Zr10Co10Ga10H9 [P-4]; r2SCAN meta-GGA; magnetic moment: 0.00 Bohr magnetons per atom
FeScO3 [R-3]; r2SCAN+U; magnetic moment: 0.00 Bohr magnetons per atom
CuCrO(PO4) [C2/c]; PBE+U; magnetic moment: 0.25 Bohr magnetons per atom
MgNiP [F-43m]; r2SCAN meta-GGA; magnetic moment: 0.00 Bohr magnetons per atom